Computed values

MnZnF$_{4}$ in P1, no. 1 by hybrid DFT (HSE06) (remark: not the ground state) => largest local spin magnetic moment μ$_{spin}$ 4.455 Bohr magnetons, configurational energy (Pnc2 ordering taken as zero) 0.091 meV/atom
BaCa$_{2}$NP in P4/mmm, no. 123, P = 4.5 GPa by DFT (r2SCAN) => volume per atom 23 Å³ per atom
Sc$_{3}$GaO in Pmmm, no. 47 by DFT (PBEsol) => formation energy -1.5 eV atom⁻¹
Ba$_{2}$SrRuS$_{6}$ in I4/m, no. 87 by DFT (r2SCAN) => theoretical density 4.366 g/cm^3, average nearest-neighbour interatomic distance 2.556 Å, cell length a 6.529 Å, unit cell dimension c 11.70 Å, d$_{avg}$ (S site to first-shell neighbours) 2.345 Å
TaMnAl2 in P4/mmm, on the lattice of VMnAl2 by DFT (r2SCAN) (remark: doubtful) => bulk modulus 184 GPa
Nb$_{2}$W$_{2}$CN$_{2}$ in C2, no. 5, C2 atomic arrangement by PET-MAD-S 1.6 (machine-learned potential) => bulk modulus 294 GPa
ordered Hf$_{0.6}$Ti$_{0.4}$SSe in Cm, no. 8, (010) in-plane biaxial strain of -2% by BEEF-vdW => total energy per atom referenced to zero strain 4.513 meV/atom, direction-averaged in-plane stress σ$_{ip}$ (positive for tension) -1.406 GPa
Sn$_{2}$CdO$_{3}$ in Pmn2$_{1}$, no. 31 by r2SCAN+D3(BJ) => formation energy -1.2 eV atom⁻¹
ordered Cd$_{0.25}$Zn$_{0.75}$S$_{0.5}$Te$_{0.5}$ in R3m, no. 160 by Stillinger-Weber (force field) => frequency of the lowest Γ-point optical mode (negative values denote imaginary frequencies) 44.37 cm⁻¹
Mn$_{2}$V$_{3}$AlS$_{8}$ in R$\bar{3}$m, no. 166, in the Mn$_{2}$Cr$_{3}$AlS$_{8}$ lattice by DFT (LDA) => density of states N(E) averaged over approximately E$_{F}$ ± 0.4 eV 0.617 states/eV per atom, spin polarization P close to the Fermi level -86.19 %, largest local spin magnetic moment μ$_{spin}$ 4.399 Bohr magnetons
In6AsSb5 in Pmmm by DFT (LDA) => density of states N(E) averaged over approximately E$_{F}$ ± 0.4 eV 0.529 states/eV per atom
MgSc$_{2}$Se$_{2}$S$_{2}$ in C2, no. 5 by DFT (PBEsol) => bulk modulus 24 GPa
Sr$_{2}$Pd$_{3}$AuBi$_{4}$ in P$\bar{4}$m2, no. 115 by DFT (PBEsol) => volume per atom 26 Å³ per atom
Ba$_{2}$HgSbBi in Cmc2$_{1}$, no. 36, (001) in-plane biaxial strain of -0.75% by hybrid DFT (HSE06) => computed smallest valence-to-conduction band gap at the same k-point 0.260 eV
Ba2AgAuIn in Imm2 by DFT (PBEsol) => formation energy -0.5 eV atom⁻¹
LaY3Si4 in Cm, Cm order with 44% unlike pairs by DFT (r2SCAN) => volume per atom 23 Å³ per atom
Mn$_{2}$CrGeS$_{6}$ in R3, no. 146, +4.5% strain applied along the [0001] axis by DFT (r2SCAN) => density of states N(E) averaged over approximately E$_{F}$ ± 0.2 eV 0.193 states/eV per atom, spin polarization P close to the Fermi level 54.88 %, largest local spin magnetic moment μ$_{spin}$ 3.622 Bohr magnetons
Sr$_{2}$RuCuZn$_{6}$ in C2/m, no. 12, (001) in-plane biaxial strain of +1% by DFT (PBEsol) => density of states N(E) averaged over approximately E$_{F}$ ± 0.2 eV 0.493 states/eV per atom, total energy per atom referenced to zero strain 0.950 meV/atom, direction-averaged in-plane stress σ$_{ip}$ (positive for tension) 0.755 GPa
ordered In$_{0.3}$Ga$_{0.1}$Al$_{0.6}$As$_{0.6}$Sb$_{0.4}$ in C2, no. 5, +1% strain applied along the [100] axis by DFT (r2SCAN) => CBM effective mass 0.09 m_0
Y$_{4}$PdPtAl$_{2}$ in Pmm2, no. 25 by DFT (r2SCAN) => volume per atom 24 Å³ per atom
Hf$_{5}$Ru$_{3}$ in P4/mmm, no. 123 by DFT (PBEsol) => density of states N(E) averaged over approximately E$_{F}$ ± 0.2 eV 0.679 states/eV per atom, G$_{H}$ 87.17 GPa, VRH Young's modulus 224.3 GPa, C$_{11}$ 331.5 GPa, C$_{12}$ 104.4 GPa, C$_{13}$ 112.8 GPa
K$_{3}$Ag$_{3}$SbAs in R3m, no. 160 by DFT (r2SCAN) => computed smallest valence-to-conduction band gap at the same k-point 1.436 eV
AuCu$_{2}$Al in F$\bar{4}$3m, no. 216 by PET-OMAD-S (machine-learned potential) => volume per atom 14 Å³ per atom
TaPt$_{6}$Pb in Amm2, no. 38, (100) in-plane biaxial strain of +0.5% by HSE12 => computed band gap 0.0 eV
PbSeS in P$\bar{4}$m2, no. 115 by rev-vdW-DF2 => theoretical density 6.263 g/cm^3, average nearest-neighbour interatomic distance 2.653 Å, cell length a 4.191 Å, unit cell dimension c 9.606 Å, ⟨d$_{NN}$⟩ (Pb site, 4-fold coordination) 2.653 Å
YAu$_{2}$Al$_{2}$ in I4/mmm, no. 139 by GAM (remark: doubtful: it relaxed to a cell whose proportions differ from the given one's by over 8%; without LO-TO splitting) => highest optical phonon frequency at Γ 341 cm⁻¹
SnPb$_{4}$CGe$_{4}$ in I$\bar{4}$m2, no. 119 by DFT (r2SCAN) => computed band gap 0.0 eV
Pb2MgSbBi in Cmc21 by DFT (PBEsol) => bulk modulus 33 GPa
Li$_{3}$InSc$_{8}$Ni$_{4}$ in I4/mmm, no. 139 by DFT (r2SCAN) => density of states N(E) averaged over approximately E$_{F}$ ± 0.4 eV 0.715 states/eV per atom
silver gallium sulfide (AgGaS$_{2}$) in P3m1, no. 156 by hybrid DFT (HSE06) => computed band gap 1.8 eV; vs lab value: AgGaS2 (chalcopyrite, I-42d): band gap = 2.55 eV
TiNi$_{5}$Cu$_{2}$ in I4/mmm, no. 139, +1.6% biaxial (001) strain at constant perpendicular cell length by DFT (r2SCAN) (remark: doubtful: the average over energy may be far from the value at the Fermi level itself, and can even change the other way) => density of states N(E) averaged over approximately E$_{F}$ ± 0.2 eV 0.707 states/eV per atom
Ti2Rh2Co2ZnAl in Pmmm by MACE-MPA-0 (machine-learned potential) => configurational energy (P$\bar{4}$m2 ordering taken as zero) 3.037 meV/atom